Calculated properties

According to PET-MAD-S 1.6 (machine-learned potential), PbCdSn2SeS3 (space group Cm) has a bulk modulus of 43 GPa. At the PBEsol+DMFT level, Se substituting for Te (3-fold site) in Cr4VTe8 (space group P-3m1) (1 in 16) shows a largest lasting moment of a d shell in the paramagnet of 3.479 μB and a largest instantaneous moment of a d shell of 3.704 μB. According to DFT (PBEsol), the (110) face of CoPt2Ni4 (space group C2/m) (film 10.0 angstroms in thickness) has a surface energy of 2.66 J/m2. According to DFT (PBEsol), neutral antisite Pt on the Ni sublattice (next to 4 Co, 4 Ni and 4 Pt) in Co3Pt2Ni3 (space group P-4m2) (vs. pure elements, 32 atoms/cell) has a defect formation energy of 0.08 eV. At the HSE06 hybrid DFT level, neutral antisite In on the Au sublattice in SrAu2In (space group P6_3/mmc) (calculated in a cell of 32 atoms) shows a density of states within about 0.4 eV of the Fermi level of 0.379 states/eV per atom. According to DFT-LDA, K2AgVCl6 (space group P-3m1) has a density of states within about 0.4 eV of the Fermi level of 0.408 states/eV per atom, a spin polarisation near the Fermi level of 99.72 % and a largest spin moment on one atom of 2.134 μB. At the PBEsol+DMFT level, the (10-11) face of Fe3SnGe (space group R-3m) (film 8.5 angstroms in thickness) shows a largest lasting moment of a d shell in the paramagnet of 2.066 μB and a largest instantaneous moment of a d shell of 2.461 μB. At the DFT-LDA level, a neutral O interstitial in Cs3IrF6 (space group C2/m) (30-atom cell, from the pure elements) (remark: doubtful: it includes the strain energy of another functional's geometry) shows a defect formation energy of -1.22 eV. According to HISS, Ge substituting for Al (next to 6 Al, 2 Cu, 2 Ti and 2 W) in Ti2WCuAl8 (space group Amm2) (1 in 24) has a density of states within about 0.4 eV of the Fermi level of 0.310 states/eV per atom. At the r2SCAN meta-GGA level, Cs substituting for Ba (site 1 of 2) in Ba2ZnO3 (space group C2/c) (1 in 8) shows a substitution energy of 4.24 eV. According to DD-PBE0, Cu2ZnSiSe2Te2 (space group C2) has a calculated widest gap near the Fermi level of 1.010 eV and a calculated gap between filled and empty levels of 1.010 eV. At the r2SCAN meta-GGA level, WC-type MoN (space group P-6m2) shows a lattice constant a of 2.861 Å and a lattice constant c of 2.842 Å. Measurements on it find a = 2.87, c = 2.81 Å (Bh). At the AM05 level, BaPdP (space group P2_13) shows a density of states within about 0.4 eV of the Fermi level of 0.433 states/eV per atom. At the PET-MAD-S 1.6 (machine-learned potential) level, Ti6CuTe2 (space group P-62m) (remark: without LO-TO splitting) shows a top optical phonon of 298 cm-1. According to r2SCAN meta-GGA, a (001) surface slab of CoPt (t ≈ 7 Å, outermost Pt atoms replaced with Rh) has a work function of 4.75 eV. According to PET-OMat-S (machine-learned potential), Si-site Pd in Fe2Si (space group P-3m1) (site fraction 1/12) has a substitution energy of 2.48 eV.